Simulation summary

We ran ωB97M-V//ωB97X-D3(BJ) on gaseous TeI (name: tellurium monoiodide) (remark: not checked against measurements; probably a little low, as the bonds to iodine come out too short) and found that its VEA is 2.23 eV and its anion vertical detachment energy is 2.35 eV.

When Mo(OH)⁻(g) → Mo⁻(g) + OH(g) is calculated with ωB97M-V//ωB97X-D3(BJ) (remark: not checked against measurements), the energy of dissociation at 0 K is 3.74 eV.

We ran B2GP-PLYP-D3(BJ)//ωB97X-D3(BJ) on the gas-phase dissociative electron attachment e⁻ + SiCl(OEt) → Si(OEt) + Cl⁻ (remark: not checked against measurements) and found that its thermodynamic threshold (T = 0 K) is 1.08 eV.

When Zn on Ga's site in β-Ga2O3 [C2/m] (charge +1, spin 1, on the Ga site with 4 O at a mean 1.84 Å, about Cs symmetry, nucleus: Ga with 4 O at 1.82 to 1.87 Å, 3.22 Å from the atom with the most spin, mean of 2 alike) is calculated with r2SCAN on HSE06 geometries, the C$_Q$(⁶⁹Ga) is 20.3 MHz and the integrated spin magnetization in the atom's Voronoi volume is -0.003 electrons.

When SiH3N(CH3)2 adsorbed on Si-terminated tetragonal MoSi2(112) is calculated with detailed balance with unit sticking on rev-vdW-DF2 (remark: this method missed its lab check on binding energies), the log10 of the desorption rate constant in s⁻¹ at 200 °C is 5.3, the log10 of the desorption rate constant in s⁻¹ at 300 °C is 7.4 and the log10 of the desorption rate constant in s⁻¹ at 400 °C is 8.9.

We ran r2SCAN on HSE06 geometries on a N dopant on an O site complexed with a vacant O site in hafnon (HfSiO$_4$) (charge +2, spin 1/2, about Cs symmetry, nucleus: N with 1 Si at 1.77 Å and 2 Hf at 2.20 to 2.26 Å, part of the defect and with the most spin) and found that its ¹⁴N quadrupole coupling constant e²qQ/h is 5.16 MHz and its integrated spin magnetization in the atom's Voronoi volume is 0.852 electrons.

When the gas-phase ion-pair formation e⁻ + SeF → Se⁺ + F⁻ + e⁻ is calculated with CCSD(T)//ωB97X-D3(BJ) (remark: not checked against measurements), the thermodynamic threshold (T = 0 K) is 9.61 eV.

We ran PBEsol on Sn$_3$GaZr$_5$ [P6$_3$/mcm, no. 193] (r2SCAN lattice parameters and atomic positions) and found that its Sharvin conductance per unit area through the (0001) plane is 0.485 ×10¹⁵ S/m², its Sharvin conductance per unit area through the (10$\bar{1}$0) plane is 0.234 ×10¹⁵ S/m², its Sharvin conductance per unit area through the (11$\bar{2}$0) plane is 0.236 ×10¹⁵ S/m² and its Sharvin conductance per unit area through the (10$\bar{1}$1) plane is 0.421 ×10¹⁵ S/m².

When cadmium-doped wurtzite ZnO (25% of cation sites) ((0001) thin film under -2% biaxial strain, one quasirandom Zn$_{36}$Cd$_{12}$O$_{48}$ supercell) is calculated with LDA (remark: not checked against measurements; the gap is narrow, which makes responses unsure), the open-circuit longitudinal sound velocity along the c axis is 6.30 km s⁻¹.

We ran r2SCAN on interfacial H in the Al(111)/Ti-TiN(111) coincidence interface (Ti-terminated TiN) (A = 0.90 nm² per solute, coincidence lattice of 13:12 surface meshes, azimuthal rotation 16.1°, TiN strained by -1.7% and -1.7%) (remark: not checked against measurements; an idealized interface, with no sites tried inside the TiN; the fracture surfaces are metastable; the conductor would break within itself first) and found that its free surface segregation energy, bulk Al interstitial site → TiN fracture surface (negative when surface-bound) is -2.14 eV.

We ran PBE0-D3(BJ)/SMD//B3LYP-D4 with no outer waters on the aqueous conversion of [Ru(NO3)(OH)(H2O)4] (octahedral, singlet, ligand bound by 1 O) to [Ru(NO3)(OH)(H2O)3] (octahedral, singlet, ligand bound by 2 O) (balanced by liquid water; ligand, in any protonation state: nitrate) (remark: not checked against measurements) and found that its standard ΔG at 25 °C is 6.9 kJ/mol.

We ran r2SCAN+rVV10 on the reaction [C5HF6O2]* + HfCl4 → Cl* + [C5HF6O2]HfCl3* at a full inhibitor layer of hexafluoroacetylacetone (enol) (bound by Hhfac → C5HO2F6* + ½ H2; 2.7 per nm²) on clean Cu(111) surface (1.48 nm² supercell) and found that its r‡(Hf–O) for the reacting atoms is 1.97 Å, its r‡(Hf–Cl) for the reacting atoms is 3.39 Å and its r‡(Cl–Cu) for the reacting atoms is 2.40 Å.